## rock-salt scandium phosphide
rev-vdW-DF2 results
remark: not checked against measurements
heat of formation at 298 K from solid scandium and black phosphorus, with harmonic phonons: -1.581 eV atom⁻¹

## isolated Bi atom on defective free-standing ML InSe (one V_Se, upper face)
r²SCAN+rVV10 results
remark: this method missed its lab check
−ΔE_ads at the most stable site, relative to the free atom: 2.56 eV
energy of the Bi atom at its global minimum site, bulk Bi as reference: -0.01 eV
ΔE at the most stable site, relative to an adatom on the defect-free sheet: -2.28 eV

## cubic lithium (Fm-3m), (111) single crystal, transport along [10-1], fully diffuse surface scattering (p = 0)
r²SCAN + a Boltzmann size-effect model results
resistivity at 295 K for a film thickness of 5 nm: 18.1 μΩ-cm
resistivity at 295 K for a film thickness of 10 nm: 13.7 μΩ-cm
resistivity at 295 K for a film thickness of 20 nm: 11.2 μΩ-cm

## CHCHCH* -> CHCHC* + H* on δ-Ni2Si(100) with Ni termination, in the b < a < c setting
optB88-vdW//rev-vdW-DF2 results
remark: not checked against measurements
reaction energy with each species adsorbed separately: 0.32 eV

## the reaction Al(CH3)F* → Al(CH3)* + F* on Al/Ni-terminated NiAl(110)
optB88-vdW//rev-vdW-DF2 results
remark: the same calculation in rev-vdW-DF2 missed its lab check; the top lies below the separated reactants or products
activation energy (Ea) relative to the adsorbed reactant state: 0.69 eV

## tungsten (110) surface with an ordered (2×1) oxygen adlayer in three-fold hollows at half-monolayer coverage, reaction aniline → NHPh* + H* (by N-H scission, on the surface's metal atoms), simulation cell cross-section 1.13 nm²
r²SCAN+rVV10 results
remark: this method missed its lab check on barriers
activation barrier from the adsorbed state: 1.10 eV
ΔE‡ relative to the separated reactants: -0.25 eV

## the gas-phase dissociation SeH(OMe) → Se(OMe) + H
PBE0-D3(BJ)//ωB97X-D3(BJ) results
remark: not checked against measurements
bond strength (BDE, 0 K): 2.87 eV

## gas-phase ion-pair formation e⁻ + InH3(NCMe) → InH3⁻ + MeCN⁺ + e⁻, NCMe: acetonitrile
r²SCAN-D4//ωB97X-D3(BJ) results
remark: not checked against measurements
thermochemical onset at 0 K: 11.58 eV

## Ir_4 on Si(111) terminated with 1 ML CH3, counted as one CH3 per top Si atom, most stable configuration found, no reaction with the surface
PBEsol results
remark: the same calculation in r2SCAN+rVV10 missed its lab check; may include a change of the surface itself; an atom lies within the surface; includes the cost of raising sunken adatoms to the surface; rests on an intact structure that is metastable against reacting with the surface
per-atom dissociation energy of the supported cluster into isolated adatoms: -0.39 eV
detachment energy of one atom to an isolated adatom: 1.29 eV

## gaseous W(iPr)F5
PBE0-D3(BJ) results
interatomic distance between the central tungsten atom and the carbon atom of the ligand: 2.126 Å
min. d(W-F) (central atom–ligand): 1.846 Å
d_max(W-F), center to ligand: 1.856 Å
IAO partial charge of the central W atom: 2.30 e
net Bader charge on the W center: 3.20 e

## intermediate in the aqueous cleavage of the Si-Cl bond of Si(OSiH3)(OH)2-Cl (a cluster model of SiO2 with leftover Cl) by acid hydrolysis with H3O⁺, 3 further explicit waters, etchant at 1 mol/L, associative path; at this point: adduct
B3LYP-D4/C-PCM results
distance between the central Si and the leaving Cl: 2.315 Å

## wurtzite AlN with Ca on 8.33% of the cation sites and Si on 8.33% of the cation sites, (0001) film at -1% biaxial strain, one quasi-random Al40Ca4Si4N48 cell
r2SCAN results
remark: not checked against measurements
static dielectric constant in the c-plane, strain-clamped: 8.24
static dielectric tensor component ε33 at fixed strain: 9.81

## elementary step CH2NCH* → CH2N* + CH* on the Ru/Si-terminated (110) surface of RuSi in the CsCl structure type
optB88-vdW//rev-vdW-DF2 results
remark: the same calculation in rev-vdW-DF2 missed its lab check
activation energy (Ea) relative to the adsorbed reactant state: 1.03 eV

## amorphous In-Ga-Zn oxide (In:Ga:Zn = 10:1:1), O atom (bonded to 2 In and 1 Zn; to 3 In and 1 Zn without the defect; 1.49 Å from the defect) at an O vacancy holding two H (charge +2; as one H on metal and a hydroxyl; the missing O was bonded to 3 In and 1 Zn; nearest metals In at 1.9 Å, In at 2.3 Å, Zn at 2.6 Å, In at 2.8 Å and In at 3.4 Å)
r2SCAN results
remark: such values missed their lab check; a learned potential made the glass
¹⁷O quadrupole coupling C_Q (eQV_zz/h): 2.68 MHz
asymmetry ηQ of the quadrupole coupling tensor: 0.24

## monoclinic hafnium oxide (P21/c), hafnium-site lutetium (Lu_{Hf}), total spin moment of 1 μB in the 0 charge state and 0 μB in the -1 charge state
HISS results
remark: the same atoms are lower as another defect; the host also self-traps holes; such values missed their lab check
vertical optical transition energy for hole ionization at q = 0: 2.45 eV

## alpha-quartz silica (P3221), sodium at an interstitial site (Na_{i}), spin state with total moment 1 μB for defect charge 0 and 0 μB for defect charge -1, metastable form of the defect at charge 0
r2SCAN results
remark: one charge is never the lowest (negative U); one vibration describes it poorly; such values missed their lab check
Huang–Rhys factor S for relaxation in charge state 0 from the geometry of charge state -1: 110
ħΩ (charge 0, 0/-1 configuration coordinate): 22 meV
Huang–Rhys factor S for relaxation in charge state -1 from the geometry of charge state 0: 70
ħΩ (charge -1, 0/-1 configuration coordinate): 28 meV
emission linewidth at 0 K for hole capture by the -1 charge state: 0.57 eV

## 180° domain boundary on (10-10) in wurtzite ZnO, zigzag polarity-inversion boundary (IDB*), -1% strain along both axes perpendicular to the polar axis
r²SCAN+rVV10 results
average bond length of Zn in the domain interior: 1.960 Å
average zinc bond length at the domain wall: 1.958 Å
avg. Zn bond length, DW migration TS: 1.951 Å

## wurtzite aluminum nitride, aluminum-site silicon (Si_{Al}), +1 charge state, 1 × 10²⁰ defects per cm³, excluding phonon scattering by free carriers
PBEsol (partly with r²SCAN force constants) + T-matrix and Boltzmann transport results
remark: the same calculation in r2SCAN missed its lab check on dopants that give free carriers
mean rate of pure mass-difference scattering of phonons by defects at 2 THz: 0.00023 ns⁻¹
mean rate of pure mass-difference scattering of phonons by defects at 3 THz: 0.0012 ns⁻¹
mean rate of pure mass-difference scattering of phonons by defects at 4 THz: 0.0042 ns⁻¹
mean rate of pure mass-difference scattering of phonons by defects at 6 THz: 0.034 ns⁻¹
mean rate of pure mass-difference scattering of phonons by defects at 8 THz: 0.17 ns⁻¹
mean rate of pure mass-difference scattering of phonons by defects at 12 THz: 0.24 ns⁻¹

## wurtzite GaN with Mg on 4.17% of the cation sites and O on 4.17% of the anion sites, unstressed single-domain crystal, disorder represented by a single Ga46Mg2N46O2 quasirandom cell
HSE06 results
remark: not checked against measurements
elastic constant C11: 355 GPa
elastic constant C12: 132 GPa
elastic constant C13: 97 GPa
elastic constant C33: 382 GPa
elastic constant C44: 96 GPa

## reaction C2F5COF(g) + e⁻ → CF3CF2CO⁺(g) + F⁻(g) + e⁻, parent molecule: pentafluoropropionyl fluoride
r²SCAN-D4//ωB97X-D3(BJ) results
remark: not checked against measurements
thermochemical onset at 0 K: 10.40 eV

## a-InGaZnO4 obtained at a quenching rate of 270 K ps⁻¹, Ga atom (bonded to 4 O; 2.49 Å from the defect) at interstitial H (charge -1; as a hydroxyl; nearest metals Ga at 2.5 Å, Zn at 2.6 Å, Ga at 2.6 Å, In at 2.8 Å and Ga at 3.0 Å)
HSE06 on r²SCAN geometries results
remark: such values missed their lab check; a learned potential made the glass; metals trap two of the electrons, and in HSE06 such forms are almost never as stable as charge +1; includes a lasting rearrangement of the glass; the sign means little, as η is near 1
⁷¹Ga quadrupolar coupling constant C_Q: -22.9 MHz

## amorphous Al2O3 film on amorphous InGaZnO4, O atom (bonded to 3 Al at 1.81 to 1.98 Å; 4.8 Å from the defect's centre; 1.0 Å into the amorphous Al2O3 from the interface) at an O vacancy (charge 0; 2.0 Å into the amorphous Al2O3 from the interface) in a stack
PBEsol ΔSCF on HSE06 geometries results
remark: atoms' shifts narrowly missed their lab check; one small model of the interface; includes a wider rearrangement of the stack; the band offset between the layers probably has the wrong sign
O 1s binding energy shift relative to the average inside the defect-free amorphous InGaZnO4: 1.04 eV
initial-state component of the O 1s binding-energy shift, referenced to the average peak position inside the pristine a-InGaZnO4: -0.07 eV
final-state term in ΔEB(O 1s), taking the interior mean of the defect-free amorphous InGaZnO4 as zero: 1.11 eV

## Ga-doped m-Hf0.5Zr0.5O2 (P21/c), 12.5 cat% Ga, with 3.12% compensating O vacancies, in-plane cell vectors of the polar phase's (111) plane scaled by +2% biaxial strain, own orientation of lowest energy, one special quasi-random Hf14Zr14Ga4O62 cell
r²SCAN+rVV10 results
remark: not checked against measurements
average clamped static dielectric constant: 19.4
strain-clamped static relative permittivity normal to the film, long axis at about 55° and twofold axis at about 55° to the normal, which lies in the obtuse angle: 20.0
direction-averaged optical permittivity: 4.75
smallest eigenvalue of the static εr tensor at zero strain change: 17.5
middle principal static relative permittivity at fixed strain: 20.1
maximum principal static dielectric constant, strain-clamped: 20.5

## clean Ru(0001), reaction Ru(chd)(CO)3 → C9H7O3Ru* + H* (by C-H scission; Ru(chd)(CO)3 = tricarbonyl(1,3-cyclohexadiene)ruthenium) at a full inhibitor layer of acetic acid (bound by AcOH → C2H3O2* + ½ H2; 7.6 per nm²), less one molecule per cell,, surface cell area 1.57 nm², p = 10 Pa
transition-state theory on r²SCAN+rVV10 results
remark: not checked against measurements; a product has no bond to the surface, and might desorb; with estimated vibrations
log10(k_−1/s⁻¹) for the reverse step at 250 °C: 3.4